According to HSE06 hybrid DFT, interstitial silicon in zincblende AlAs in F4̄3m (remark: a lower state may be missing; a charge may not be stable; this method missed its lab check) has an acceptor level (0/-) above Ev of 2.00 eV and an acceptor level (0/-) below Ec of 0.09 eV.
According to r2SCAN with HSE06 band edges, interstitial Pt in alpha-Si3N4 in P31c (remark: a lower state may be missing; spin-orbit coupling matters here, and is left out; less sure for a partly filled d or f shell; the host's gap may be too narrow) has a donor level (+/0) above Ev of 2.23 eV and a donor level (+/0) below Ec of 3.90 eV.